First-principles data

* PtRu3Sc2 in R-3m: SevenNet-0 (machine-learned potential) (remark: without LO-TO splitting) ω_max(Γ) 322 cm^-1
* CuIrMg2N2 in Pmmm: HSE06 (remark: without LO-TO splitting) ω_max(Γ) 1076 cm^-1
* AlGa3P2Sb2 in Cmm2, +4.5% strain along [001], no Poisson relaxation: r²SCAN (remark: without LO-TO splitting) ω_max(Γ) 364 cm^-1
* Ca2RbKAsSb in P4mm: LDA (remark: without LO-TO splitting) ω_max(Γ) 221 cm^-1
* Pt4Zr3As4 in I-42m: r²SCAN (remark: without LO-TO splitting) ω_max(Γ) 249 cm^-1
* Cu2CdSiS2Te2 in Fmm2, at 2 GPa: MACE-MPA-0 (machine-learned potential) (remark: without LO-TO splitting) ω_max(Γ) 417 cm^-1
* VMoS2Se2 in P3m1: rVV10 (remark: without LO-TO splitting) ω_max(Γ) 405 cm^-1
* Hf6CNO in P312, -4.5% uniaxial deformation along [1-100]: PET-OMAD-S (machine-learned potential) (remark: without LO-TO splitting) ω_max(Γ) 630 cm^-1
* TaPd2 in I4/mmm: WC (remark: without LO-TO splitting) ω_max(Γ) 216 cm^-1
* AuCuTlRbI4 in C2, +1% strain along [100], no Poisson relaxation: PBEsol (remark: without LO-TO splitting) ω_max(Γ) 251 cm^-1
* In5As4Sb in Imm2: r²SCAN (remark: without LO-TO splitting) ω_max(Γ) 220 cm^-1
* In3BSbAs3 in R3m: r²SCAN (remark: without LO-TO splitting) ω_max(Γ) 590 cm^-1
* AlIn2ScN4 in Cmmm, at p = 3 GPa: PBEsol (remark: without LO-TO splitting) ω_max(Γ) 659 cm^-1
* RuCaN in P42/mmc: PBEsol (remark: without LO-TO splitting) ω_max(Γ) 754 cm^-1
* Ga4PSb3 in R3m: PET-OMAD-S (machine-learned potential) (remark: without LO-TO splitting) ω_max(Γ) 335 cm^-1
* Cu3Sn in P63/mmc, +1.5% shear strain between [1-100] and [11-20]: r²SCAN (remark: without LO-TO splitting) ω_max(Γ) 224 cm^-1
* AuTiZr2 in P4/mmm: WC (remark: without LO-TO splitting) ω_max(Γ) 254 cm^-1
* GaIr2Hf in I4/mmm: PET-OMat-S (machine-learned potential) (remark: without LO-TO splitting) ω_max(Γ) 190 cm^-1
* Co3Si2 in R-3m, with the lattice vectors of Co3Ge2: PBEsol (remark: without LO-TO splitting) ω_max(Γ) 434 cm^-1
* Nb2TaSe6H3 in Cm: HSE06+D3(BJ) (remark: without LO-TO splitting) ω_max(Γ) 1395 cm^-1
* RhNaS2 in P-3m1: SG4 (remark: without LO-TO splitting) ω_max(Γ) 331 cm^-1
* SnHfSr2O6 in C2/m, with the lattice vectors of Sr2TiSnO6: r²SCAN (remark: without LO-TO splitting) ω_max(Γ) 876 cm^-1
* CrCa2SbO6 in C2/m: PBEsol (remark: without LO-TO splitting) ω_max(Γ) 722 cm^-1
* Al2CdSeTe3 in P1, -1.5% uniaxial deformation along [010]: r²SCAN (remark: without LO-TO splitting) ω_max(Γ) 348 cm^-1